Computed values

compound	symmetry	system	method	result
YBi(AsO$_4$)$_2$	I$\bar{4}$m2	(110) slab, 2 O termination above YAs, from the bulk band edges	r2SCAN meta-GGA	ionization potential 7.41 eV
4H-SiC	P63mc	B on C's site next to interstitial C	r2SCAN meta-GGA	metastable transition level above valence band (0/-1) 1.91 eV